Formula  Symmetry  Theory  Result
BaScAuSe3  P21/m  r²SCAN  harmonic average of the effective mass of holes over crystal directions 0.392 mₑ
HfZr2Ru3Ge2Si  Amm2  PBEsol  calculated band gap E_g 0.00 eV